IrSi$_2$ (Fm-3m), +2.4% [001] uniaxial strain by WC → density of states within about 0.2 eV of the Fermi level 0.341 states/eV per atom, mean Fermi velocity 8.032 10⁵ m/s
HgPbO$_3$ (R32), -1% biaxial strain parallel to (0001) by LAK (remark: doubtful) → density of states within about 0.2 eV of the Fermi level 0.083 states/eV per atom
ScZr$_2$C$_3$ (I4/mmm), +4.5% biaxial strain parallel to (110), zero out-of-plane strain by BLYP → density of states within about 0.2 eV of the Fermi level 0.393 states/eV per atom, energy relative to the unstrained cell 65.96 meV/atom, mean in-plane stress, positive in tension 15.46 GPa
V$_8$CO (P4/mmm), at a pressure of 6 GPa by GGA-PBE → density of states within about 0.2 eV of the Fermi level 1.263 states/eV per atom
rock-salt lanthanum monoselenide by WC → density of states within about 0.2 eV of the Fermi level 0.593 states/eV per atom, mean Fermi velocity 6.908 10⁵ m/s
MoPdGe (P-62m) by GGA-PBE → density of states within about 0.2 eV of the Fermi level 0.876 states/eV per atom
CoNi$_2$Cu (R3m) by GGA-PBEsol → density of states within about 0.2 eV of the Fermi level 1.087 states/eV per atom, mean Fermi velocity 2.830 10⁵ m/s, spin polarisation near the Fermi level -66.62 %, largest spin moment on one atom 1.642 μB
Al (Fm-3m), at 3 GPa by r²SCAN → density of states within about 0.2 eV of the Fermi level 0.336 states/eV per atom, mean Fermi velocity 15.46 10⁵ m/s, melting point 1304 K; vs lab value: Al (cubic, Fm-3m) at ambient pressure: melting point 660 °C
RuCoCl$_6$, atomically thin sheet by RPBE → density of states within about 0.2 eV of the Fermi level 0.800 states/eV per atom, spin polarisation near the Fermi level -96.37 %, largest spin moment on one atom 0.728 μB
W3Mo2 (Fmmm) by TPSS → density of states within about 0.2 eV of the Fermi level 0.493 states/eV per atom
zeta′-Au$_5$Sn, -0.75% biaxial strain parallel to (0001) by LAK → density of states within about 0.2 eV of the Fermi level 0.246 states/eV per atom
NaLiMn2Te4 (Pm) by GGA-PBEsol → density of states within about 0.2 eV of the Fermi level 0.463 states/eV per atom, spin polarisation near the Fermi level 54.80 %, largest spin moment on one atom 4.034 μB